| formula | case | method | isotropic ¹⁴N hyperfine coupling a [MHz] | axial ¹⁴N hyperfine coupling b (A∥ = a + 2b) [MHz] | quadrupole coupling eQVzz/h of ¹⁴N [MHz] | net spin on the atom (in its Voronoi cell) [electrons] |
|---|---|---|---|---|---|---|
| aluminum nitride | Ga–vacancy complex (Ga_Al–V_Al), charge -1, spin 1, about C1 symmetry, nucleus: N with 3 Al at 1.80 to 1.82 Å, 3.45 Å from the atom with the most spin | DD-PBE0 on HSE06 geometries | 3.36 | 2.27 | 0.35 | 0.093 |